Within r²SCAN, GeLa₂N₄Sr in Cmcm is found to have an enthalpy of formation of -1.04 eV/atom.
Within r²SCAN+rVV10, InLiSeTe in I2₁2₁2₁ is found to have an enthalpy of formation of -0.88 eV/atom.
Al₂Mg₃ in Cmmm was studied in r²SCAN, where its enthalpy of formation equals 0.04 eV/atom.
Within r²SCAN, Hf₂RhTa₂ in I4/mmm is found to have an enthalpy of formation of -0.37 eV/atom.